DFT results

formula, symmetry, case, method, density of states within about 0.4 eV of the Fermi level [states/eV per atom]
Pd2Ge, I4/mmm, "neutral Pd vacancy, 24-atom cell", r²SCAN, 0.384
Ca2Au3Zn4Al, #115, "neutral point defect Al_Au (5-fold site), 30-site supercell", GGA-PBEsol, 0.439